Computed values

vacancy on a four-coordinated site in HfO2 for Δμ(O) = −4.33 eV
functional: VASP (HSE06 single points, Freysoldt)
defect relaxation energy for the first captured electron: 1.39 eV
Eb: 0.000 eV